{"formula": "w-AlN with 6.25% O on the anion sublattice and 2.08% compensating vacancies on the cation sublattice", "case": "Al47N45O3 supercell, -3% biaxial strain in the (0001) film plane", "xc": "DFT (LDA)", "remark": "not checked against measurements", "κ⊥ (static, perpendicular to c, fixed strain)": 7.52, "static dielectric constant parallel to c at constant strain, ε∥^S": 8.97}